According to HSE06 ΔSCF on r²SCAN geometries, an In atom (with a share of the trapped electrons; neighbours O at 2.15, 2.22, 2.32 and 2.33 Å; nearest metal In at 2.92 Å; 2.92 Å from the defect) at interstitial H (charge -1; as a hydroxyl; nearest metals In at 2.5 Å, In at 2.7 Å, Zn at 2.7 Å, In at 2.7 Å and In at 2.9 Å) in low-density a-InGaZnO4 (ρ = 5.53 g/cm³) (remark: not checked against measurements; a learned potential made the glass; metals trap two of the electrons, and in HSE06 such forms are almost never as stable as charge +1; includes a lasting rearrangement of the glass; without the cell's charged background, about 0.2 eV higher per unit of positive charge) has a core-level In 3d binding-energy shift (relative to its element's mean in the defect-free film) of -0.24 eV.